Task: estimate the r2SCAN+rVV10, with faces that a learned potential relaxed and DFT didn't result for KCaBi (space group Pnma).
Answer: formation energy of a 5 nm nanoparticle from MLIP-relaxed slabs (no DFT relaxation) -0.732 eV per atom